{"formula": "aqueous-phase oxidation of SiH(SiH3)(OH)-SiH3 (a model cluster for silicon) by HO2⁻ at the Si-Si bond", "case": "stepwise oxidative pathway, 1 M etchant, 3 added explicit waters", "xc": "r²SCAN-D4/SMD//B3LYP-D4", "remark": "this method missed its lab check; the change with temperature is unreliable", "log10 of the Eyring rate constant per bond (s⁻¹) at 80 °C and 1 M etchant": 7.8}